Simulation summary

compound	symmetry	case	method	remark	result
FePdB$_2$	Imma, #74	constrained to the FeNiB$_2$ lattice	GGA-PBEsol	-	mean nearest-neighbor separation 1.913 Å; ⟨d⟩ from the Pd site to its 7 NNs 2.161 Å
LuGa3	Pm-3m	on the lattice of UGa3	GGA-PBEsol	-	mean nearest-neighbor separation 2.969 Å; ⟨d⟩ from the Lu site to its 12 NNs 2.969 Å
SrAsP$_2$	P$\bar{1}$, #2	constrained to the BaAsP$_2$ lattice	HSE	-	mean nearest-neighbor separation 2.489 Å; ⟨d⟩ from the Sr site to its 10 NNs 3.443 Å
KPrS$_2$	R$\bar{3}$m, #166	+0.8% biaxial strain parallel to (0001)	GGA-PBEsol	doubtful: the cell may not be fully relaxed	mean nearest-neighbor separation 2.914 Å; minimum distance from S to its nearest neighbors 2.816 Å; longest S–neighbour distance in the first coordination sphere 2.816 Å
Zr$_2$PtPd	P2$_1$/m, #11	constrained to the Zr$_2$PtNi lattice	r²SCAN	-	mean nearest-neighbor separation 2.723 Å; ⟨d⟩ from the Pd site to its 9 NNs 2.786 Å
Pd$_2$PtCu$_5$	Cmmm, #65	constrained to the Pd$_2$PtNi$_5$ lattice	r²SCAN	-	mean nearest-neighbor separation 2.556 Å; ⟨d⟩ from the Cu site to its 12 NNs 2.599 Å
LaIn$_2$	Cmmm, #65	constrained to the CeIn$_2$ lattice	GGA-PBEsol	-	mean nearest-neighbor separation 3.040 Å; ⟨d⟩ from the La site to its 14 NNs 3.402 Å
Rh$_5$CuGa$_4$	P4/mmm, #123	constrained to the Co$_5$CuGa$_4$ lattice	GGA-PBEsol	-	mean nearest-neighbor separation 2.440 Å; mean first-shell distance at the Rh site 2.550 Å
CoB$_2$O$_4$	C2/c, #15	↑↓↑↓ spin order	GGA-PBEsol	-	mean nearest-neighbor separation 1.543 Å
Ti$_6$MoFe	I4/mmm, #139	+2.25% [001] uniaxial strain, lateral dimensions fixed	r²SCAN	-	mean nearest-neighbor separation 2.700 Å; minimum distance from Mo to its nearest neighbors 2.631 Å; longest Mo–neighbour distance in the first coordination sphere 2.631 Å
ZrW4Se10	P-3m1	on the lattice of ZrTi4Se10	r²SCAN+rVV10	-	mean nearest-neighbor separation 2.595 Å; ⟨d⟩ from the W site to its 6 NNs 2.580 Å
Ni7AlGe2	I4/mmm	+1.5% biaxial strain in the (001) plane, other dimensions held	r²SCAN	-	mean nearest-neighbor separation 2.379 Å; minimum distance from Al to its nearest neighbors 2.497 Å; longest Al–neighbour distance in the first coordination sphere 2.646 Å
CsAg$_2$OCl	P4/mmm, #123	constrained to the CsK$_2$OCl lattice	GGA-PBEsol	-	mean nearest-neighbor separation 2.799 Å; ⟨d⟩ from the Ag site to its 2 NNs 2.516 Å
MnP-type WP	Pnma	+5.4% shear strain between [001] and [100]	r²SCAN	-	mean nearest-neighbor separation 2.438 Å; minimum distance from W to its nearest neighbors 2.407 Å; longest W–neighbour distance in the first coordination sphere 2.603 Å
Ir$_3$Co$_4$Ni	P4mm, #99	constrained to the Ir$_3$Co$_4$Pt lattice	GGA-PBEsol	-	mean nearest-neighbor separation 2.553 Å; ⟨d⟩ from the Ni site to its 12 NNs 2.632 Å
NiCuAsO	P4/nmm, #129	constrained to the PdCuAsO lattice	r²SCAN	-	mean nearest-neighbor separation 2.153 Å; ⟨d⟩ from the Ni site to its 8 NNs 2.546 Å
Ni$_{10}$HgAu	C2/m, #12	shear strain of +2.25% between the [010] and [100] directions	GGA-PBEsol	-	mean nearest-neighbor separation 2.455 Å; minimum distance from Au to its nearest neighbors 2.524 Å; longest Au–neighbour distance in the first coordination sphere 2.602 Å
NiRuCu$_3$	Imm2, #44	shear strain of +2.25% between the [010] and [100] directions	r²SCAN	-	mean nearest-neighbor separation 2.497 Å; minimum distance from Cu to its nearest neighbors 2.479 Å; longest Cu–neighbour distance in the first coordination sphere 2.645 Å
Y$_2$FeC	Immm, #71	(001) in-plane biaxial strain of +1%, no out-of-plane cell relaxation	GGA-PBEsol	-	mean nearest-neighbor separation 2.123 Å; minimum distance from Fe to its nearest neighbors 1.834 Å; longest Fe–neighbour distance in the first coordination sphere 1.834 Å
Ta2O5	C2/m	+3% shear strain between [001] and [010]	HSE	-	mean nearest-neighbor separation 1.870 Å; minimum distance from Ta to its nearest neighbors 1.847 Å; longest Ta–neighbour distance in the first coordination sphere 2.071 Å
Gd$_2$Mn$_2$O$_7$	C2/m, #12	-3.6% [100] uniaxial strain, lateral dimensions fixed	GGA-PBEsol	-	mean nearest-neighbor separation 1.840 Å; minimum distance from Gd to its nearest neighbors 2.226 Å; longest Gd–neighbour distance in the first coordination sphere 2.278 Å
CdAlF$_5$	Immm, #71	constrained to the CuAlF$_5$ lattice	r²SCAN	-	mean nearest-neighbor separation 1.755 Å; ⟨d⟩ from the Cd site to its 2 NNs 1.978 Å
rhombohedral LiNbO$_3$	R3c, #161	shear strain of +4.5% between the [0001] and [11$\bar{2}$0] directions	HSE	-	mean nearest-neighbor separation 1.893 Å; minimum distance from Li to its nearest neighbors 2.008 Å; longest Li–neighbour distance in the first coordination sphere 2.241 Å
TiS$_3$	P2$_1$/m, #11	shear strain of +3.6% between the [100] and [010] directions	HSE06+D3	-	mean nearest-neighbor separation 2.226 Å; minimum distance from Ti to its nearest neighbors 2.439 Å; longest Ti–neighbour distance in the first coordination sphere 2.632 Å
Co$_5$Al$_7$	Amm2, #38	shear strain of +3% between the [100] and [010] directions	GGA-PBEsol	-	mean nearest-neighbor separation 2.409 Å; minimum distance from Al to its nearest neighbors 2.349 Å; longest Al–neighbour distance in the first coordination sphere 2.876 Å
YFe2C2	I4/mmm	on the lattice of LaFe2C2	GGA-PBEsol	-	mean nearest-neighbor separation 2.131 Å; ⟨d⟩ from the Y site to its 22 NNs 3.128 Å
RbV$_2$S$_2$O	P4/mmm, #123	constrained to the CsV$_2$S$_2$O lattice	r²SCAN	-	mean nearest-neighbor separation 2.435 Å; ⟨d⟩ from the Rb site to its 22 NNs 3.914 Å
Sn$_2$BiGaSe$_2$S$_3$	Cm, #8	constrained to the Sn$_2$BiSbSe$_2$S$_3$ lattice	GGA-PBEsol	-	mean nearest-neighbor separation 2.501 Å; ⟨d⟩ from the Ga site to its 6 NNs 2.735 Å
C$_4$H$_5$IN$_2$O	P$\bar{1}$, #2	(010) in-plane biaxial strain of -4.5%, no out-of-plane cell relaxation	HSE06+D3	-	mean nearest-neighbor separation 1.239 Å; minimum distance from O to its nearest neighbors 1.340 Å; longest O–neighbour distance in the first coordination sphere 1.396 Å
Ba$_3$Tb$_2$O$_5$Cl$_2$	I4/mmm, #139	(110) in-plane biaxial strain of +2.4%, no out-of-plane cell relaxation	GGA-PBEsol	-	mean nearest-neighbor separation 2.500 Å; minimum distance from Tb to its nearest neighbors 2.149 Å; longest Tb–neighbour distance in the first coordination sphere 2.245 Å
AgCuAu$_3$Sn$_3$	P3m1, #156	(10$\bar{1}$0) in-plane biaxial strain of +3%, no out-of-plane cell relaxation	r²SCAN	-	mean nearest-neighbor separation 2.780 Å; minimum distance from Ag to its nearest neighbors 2.851 Å; longest Ag–neighbour distance in the first coordination sphere 2.868 Å
Zr$_{27}$O$_{49}$	P3m1, #156	(11$\bar{2}$0) in-plane biaxial strain of +1.6%, no out-of-plane cell relaxation	r²SCAN	doubtful: the cells may differ in a second way, such as a distortion that only some of them made, so their differences needn't come from the stated change	mean nearest-neighbor separation 2.192 Å; minimum distance from O to its nearest neighbors 2.099 Å; longest O–neighbour distance in the first coordination sphere 2.630 Å